Pt6MnLi5 (space group Immm, No. 71)
functional: DFT (PBEsol)
remark: not the ground state
polycrystalline longitudinal elastic wave velocity vl: 3.792 km/s
aggregate shear-wave velocity VS: 2.012 km/s
Debye temperature from elastic wave velocities: 281.7 K

Ga2In2N3As (space group P3m1, No. 156), +0.8% axial strain in the [0001] direction
functional: DFT (r2SCAN)
average volume per atom: 16 A^3/atom

face-centered cubic Ar
functional: PBEsol+D3(BJ)
average volume per atom: 39 A^3/atom

Au3Pd4V (space group Fmmm, No. 69), -1% biaxial strain parallel to (001)
functional: DFT (r2SCAN)
average volume per atom: 16 A^3/atom

GaAl3P3Bi (space group R3m, No. 160)
functional: HISS+SOC
K0: 80 GPa

GaFeMnV (space group P4222, No. 93)
functional: DFT (PBEsol)
near-Fermi-level density of states (DOS, window half-width ≈ 0.4 eV): 0.662 states/eV per atom
spin polarisation in the vicinity of the Fermi level: -51.81 %
GH: 119.1 GPa
modulus of elasticity (Hill average): 305.4 GPa
highest Γ-point phonon frequency of the simulation cell: 320.9 1/cm
maximum site-projected spin moment: 1.213 μ_B

Cd3STe2 (space group Imm2, No. 44), -2% biaxial strain parallel to (001)
functional: SevenNet-l3i5 (machine-learned potential)
average volume per atom: 32 A^3/atom

Cu3SrO4 (space group Cmmm, No. 65)
functional: MACE-MPA-0 (machine-learned potential)
average volume per atom: 14 A^3/atom

BiScO4 (space group Cmmm, No. 65), +1% biaxial strain in (010), no Poisson relaxation
functional: DFT (r2SCAN)
median photon energy of the optical transitions: 6.257 eV
total energy per atom referenced to zero strain: 3.463 meV atom⁻¹
mean in-plane stress (negative in compression): 4.632 GPa

NaK2NF6 (space group Fm-3m, No. 225)
functional: DFT (r2SCAN)
ΔEf: -1.7 eV per atom

FePt2Ni (space group P4/mmm), +2.25% shear strain between [110] and [001]
functional: MACE-MPA-0 (machine-learned potential)
total energy per atom referenced to zero strain: 2.471 meV atom⁻¹
shear stress σs: 2.559 GPa

Co2PdSi4 (space group R-3m, No. 166)
functional: MACE-MPA-0 (machine-learned potential)
K0: 150 GPa

PbCaLi2Cl6 (space group R3, No. 146), uniaxial [0001] strain of +3%, laterally clamped
functional: hybrid DFT (HSE06)
remark: doubtful
hole effective mass (harmonic mean over directions): 2.935 m_e

ordered Ba0.5Sr0.5Sc2O4 (space group P-31m, No. 162)
functional: DFT (r2SCAN)
conduction-band effective mass: 0.47 m_e

ZrFeNi6 (space group P4/mmm)
functional: MACE-MPA-0 (machine-learned potential)
average volume per atom: 12 A^3/atom

Zn6Pd2Cr (space group C2/m, No. 12), at the lattice parameters of CrPd2Au6
functional: PBEsol+DMFT
largest lasting magnetic moment of any d shell in the paramagnetic regime: 4.120 μ_B
largest instantaneous d-shell magnetic moment: 4.220 μ_B

Fe4CoTi (space group F-43m, No. 216)
functional: DFT (r2SCAN)
remark: doubtful
volumetric mass density: 7.277 g/cm³
nearest-neighbor distance averaged over all atoms: 2.501 Å
unit-cell edge length a: 6.705 Å
⟨d⟩ from the Co site to its 16 NNs: 2.810 Å

Ga3PdPt2LaCa2 (space group Amm2, No. 38), pressure: 9 GPa
functional: DFT (r2SCAN)
near-Fermi-level density of states (DOS, window half-width ≈ 0.2 eV): 0.505 states/eV per atom

Hf4FeZn3 (space group P4/mmm), spins ferromagnetic
functional: DFT (PBEsol)
average volume per atom: 17 A^3/atom

Mg4YSe5 (space group I4/mmm), on the lattice of Mg4ScSe5
functional: hybrid DFT (HSE06)
theoretical E_gap: 0.0 eV

MgZr2Pt4Zn (space group R-3m), R-3m order with 100% unlike pairs
functional: HSEsol
near-Fermi-level density of states (DOS, window half-width ≈ 0.4 eV): 0.430 states/eV per atom

Sc2SbO2 (space group I4/mmm)
functional: DFT (r2SCAN)
near-Fermi-level density of states (DOS, window half-width ≈ 0.2 eV): 0.114 states/eV per atom

Mn3Co4Si (space group I4/mmm)
functional: DFT (PBEsol)
average volume per atom: 11 A^3/atom

Rb2SiH6 (space group Fm-3m, No. 225), -1% biaxial strain parallel to (111)
functional: PET-OMAD-S (machine-learned potential)
total energy per atom referenced to zero strain: 0.325 meV atom⁻¹
mean in-plane stress (negative in compression): -0.368 GPa

AlInS2Se (space group Cmc21, No. 36), +3% biaxial strain in (010), no Poisson relaxation
functional: rev-vdW-DF2
conduction-band effective mass: 0.19 m_e

C2H4P4 (space group Cc)
functional: r2SCAN+D3(BJ)
average volume per atom: 16 A^3/atom

RhAuSe2 (space group P63/mmc, No. 194)
functional: hybrid DFT (HSE06)
theoretical minimum vertical band gap: 1.561 eV

C4H6N4O3Se2 (space group P-1, No. 2), pressure: 1 GPa
functional: r2SCAN+D3(BJ)
conduction-band effective mass: 2.37 m_e

C10H24N2O4 (space group C2/m)
functional: HLE16
remark: doubtful
hole effective mass (harmonic mean over directions): 6.478 m_e

NbTi2KO6 (space group C2/m, No. 12)
functional: DFT (PBEsol)
ΔEf: -2.7 eV per atom

SbGaF6 (space group R-3, No. 148)
functional: hybrid DFT (HSE06)
theoretical minimum vertical band gap: 5.426 eV

Ti2Fe2In (space group P4/mbm)
functional: PBEsol+SOC
theoretical E_gap: 0.0 eV